Calculated properties

With RPBE on r2SCAN geometries, we obtain for Os diffusion via vacancies in HfN (Fm-3m) (occupying the N lattice site, associated with a missing N atom) (remark: not checked against measurements; activation energies built on it missed their lab check) an E_m (3D) of 2.90 eV and an E_saddle,max (solute hops) − E_min (solute–vacancy pair) of 2.10 eV.
Calculations on a C atom (bonded to H and 2 C) of intact adsorbed Pt(MeCp)Me3 on bare β-Si3N4(0001) (coverage 0.67 per nm²) with PBEsol ΔSCF on r2SCAN+rVV10 geometries (remark: its lab check passed, but had no case like this; the surface is metastable, as it has a lower form; partly dissociated, with a bond stretched by over 18%; at best metastable, as a reacted form is lower) yield a C 1s binding energy (referenced to the vacuum level of the adsorbate-free surface, calibrated to one measured line) of 290.06 eV.
With r2SCAN, we obtain for an In atom (bonded to 6 O; 3.95 Å from the defect) at an O vacancy holding two H (charge 0; as two H on metals; the missing O was bonded to 1 In and 2 Ga; nearest metals Ga at 2.1 Å, In at 2.1 Å, Ga at 2.4 Å, Ga at 3.2 Å and In at 3.7 Å) in amorphous In-Ga-Zn-O (In:Ga:Zn = 3:2:1) (remark: such values missed their lab check, which had only other elements; a learned potential made the glass) a C_Q(¹¹⁵In) of 124 MHz and an electric field gradient asymmetry parameter of 0.76.
Calculations on Al(CH3) adsorbed on Al-terminated Ni2Al3(10-11) with optB88-vdW//rev-vdW-DF2 (remark: the same calculation in rev-vdW-DF2 missed its lab check) yield a reaction energy of formation from solid aluminum, gaseous CH4 and gaseous H2 of -0.17 eV.
Calculations on an O vacancy near the interface of amorphous ZrO2 on amorphous SiO2 (4.7 Å into the amorphous ZrO2 from interface 2, at a site bonded to 2 Zr, Fermi level at the VBM of amorphous ZrO2, against O2 molecules) with HISS (remark: one site in one model; includes a wider rearrangement of the stack; not converged with the cell's size; an unsure charge correction; a lower structure may be missing; not checked against measurements) yield a defect formation energy in charge state +2 of -3.26 eV.
Calculations on the B-Al pair (B_C–Al_Si) in 3C-SiC (F-43m) (3C polytype, charge -1, spin 1/2, about C3v symmetry, nucleus: B with 3 Si at 1.91 Å and 1 Al at 2.13 Å, part of the defect and with the most spin) with HSE06 (remark: in a test radical the isotropic part was over 25% off the all-electron value) yield an A(¹¹B) principal value (smallest in magnitude) of -11.3 MHz, a boron-11 HFC principal value (second largest in magnitude) of -11.3 MHz, a ¹¹B hyperfine tensor eigenvalue of largest magnitude of 82.8 MHz and a core-polarization contribution to the ¹¹B isotropic hyperfine coupling constant of -40.9 MHz.
Calculations on an extra Zn atom in amorphous Cu50Zr50 (relaxed from the largest voids, mean over sites) with r2SCAN (remark: this method missed its lab check; a learned potential made the glass; other atoms move most in some hops; single hops understate the barrier to diffusion) yield a lowest single-hop migration barrier of 0.73 eV.
Calculations on migration of the Fe interstitial in rutile GeO2 (P42/mnm) (path: the lowest for long-range travel along one line, charge +2) with r2SCAN (remark: a change of spin could lower the barrier; not checked against measurements) yield an E_m of 0.66 eV and a migration volume (positive if pressure raises the barrier) of 3.0 Å^3.
With r2SCAN, we obtain for Mn_Al substitutional defect at the Σ3 (112)/[1-10] symmetric tilt GB in L1₂ Al3Sc (solute coverage of 1.22 nm⁻²) a shortest Mn–Al interatomic distance of 2.76 Å, a shortest Mn–Sc interatomic distance of 2.89 Å, a net atomic charge of the Mn solute from Bader analysis of -0.07 e, an increase in normal expansion over the pure, solute-free grain boundary of -0.03 Å and a Mn dopant magnetic moment of 3.82 Bohr magnetons.
Calculations on the reaction Zr* + F* + H2O(g) → Zr(OH)* + HF(g) at the added Zr atom (originally bonded to 6 F) on β-ZrF4(100) with one added ZrF4 unit (1.54 nm² surface cell) with rev-vdW-DF2//r2SCAN+rVV10 (remark: not checked against measurements) yield a ligand uptake energy (negative = exothermic) of 0.35 eV.
With G0W0@ωB97X-D3(BJ)//ωB97X-D3(BJ), we obtain for gaseous SnMe2(CF3) (name: dimethyl(trifluoromethyl)tin) (remark: not checked against measurements) an ionisation energy of occupied level 7, counted from the highest, degenerate levels grouped of 14.5 eV, an ionisation energy of occupied level 8, counted from the highest, degenerate levels grouped of 14.6 eV, an ionisation energy of occupied level 9, counted from the highest, degenerate levels grouped of 14.6 eV, an ionisation energy of occupied level 10, counted from the highest, degenerate levels grouped of 14.7 eV, an ionisation energy of occupied level 11, counted from the highest, degenerate levels grouped of 15.1 eV and an ionisation energy of occupied level 12, counted from the highest, degenerate levels grouped of 15.2 eV.
With r2SCAN+rVV10, we obtain for the band of the antisymmetric Hf-O stretch of OH bonded to two Hf (mixed with the antisymmetric Hf-O stretch of O bonded to two Hf and Mo; 2 modes per cell) at the reacting site before the step O-H* + O-MoO2Cl* → (O)2MoO2* + HCl (earlier: MoO2Cl2 binds at O-H and loses Cl as HCl) on hydroxylated m-HfO2(001) with 7.6 bridging OH/nm² (cell area 1.1 nm²) (remark: such values missed their lab check in r2SCAN+rVV10; less sure, as it couples to atoms that were held) a harmonic vibrational frequency of the band's lowest mode of 534 cm^-1 and a harmonic frequency ω of the band's highest-frequency mode of 569 cm^-1.
Calculations on an O atom (bonded to 2 In and 2 Ga; to 1 In and 2 Ga without the defect; 2.23 Å from the defect) at an O vacancy (charge +2; the missing O was bonded to 3 Ga; nearest metals Ga at 2.0 Å, Ga at 2.1 Å, Ga at 2.2 Å, In at 3.2 Å and Ga at 3.7 Å) in amorphous In-Ga mixed oxide with a molar In-to-Ga ratio of 1:2 with HSE06 on r2SCAN geometries (remark: such values missed their lab check; a learned potential made the glass; includes a lasting rearrangement of the glass) yield a nuclear quadrupole coupling constant C_Q of ¹⁷O of -3.85 MHz.
Calculations on the reaction IrCl(CO)3* → IrCl(CO)2* + CO* on Si-terminated IrSi(011) (axes b < a < c) precovered with 7.6 Cl per nm² (surface cell area 1.57 nm²) with harmonic transition-state theory on rev-vdW-DF2 (remark: this method missed its lab check on clean surfaces' barriers; a bond is so stretched that an adsorbate may be little more than its pieces; the layer rearranges into a higher form than its reference, and a lower one may exist; an adsorbed state may be short-lived; it may split as it lands; may be too fast, as any rise to the separated fragments isn't counted) yield a log10 k_fwd (s⁻¹) at 200 °C of 7.8, a log10 k_fwd (s⁻¹) at 300 °C of 8.6 and a log10 k_fwd (s⁻¹) at 400 °C of 9.2.
With r2SCAN + T-matrix and Boltzmann transport, we obtain for a Be-on-Sn substitution in rutile SnO2 (charge state -2, off-center Be, free-carrier scattering neglected, defect concentration 1×10²⁰ cm⁻³, directionally averaged) (remark: this method missed its lab check on dopants that give free carriers; the defect's scattering is probably a little low) a relative reduction in κ_ph (300 K) of 41 % and an additional thermal resistivity at 300 K of 15 m K/kW.
With r2SCAN, we obtain for a Zn atom (bonded to 4 O; 2.65 Å from the defect) at an O vacancy (charge 0; the missing O was bonded to 1 Ga and 3 Zn; nearest metals Zn at 1.5 Å, Ga at 1.6 Å, Zn at 2.0 Å, Zn at 2.7 Å and Zn at 3.5 Å) in amorphous In-Ga-Zn-O (In:Ga:Zn = 1:3:6) (remark: not checked against measurements; a learned potential made the glass; with the core hole its sign may differ) an initial-state ΔBE(Zn 1s) vs. the Zn mean in the defect-free film of 0.54 eV and an initial-state zinc 1s core-electron binding energy minus that of the same atom without the defect of 0.29 eV.